Compound, Symmetry, Functional, Remark, Energy of mixing from PbCd2Zn3Se6 and PbHg2Zn3Se6 in the Cm structure [meV/atom]
PbCdHgZn3Se6, Cm, PBE0, doubtful: it includes the strain energy of another functional's geometry, 1.870